First-principles data

Ru2Co3Ni (Pm, no. 6), at 1.5 GPa | DFT (r2SCAN) | maximum first-shell Ni–neighbour separation r_max: 2.625 Å | ΔV/V_0: -0.603 %
WCo3Si5 (I-4m2), +1.6% biaxial strain in the (001) plane | PET-MAD-S 1.6 (machine-learned potential) | E_strain: 5.726 meV/atom | mean in-plane stress (negative in compression): 4.328 GPa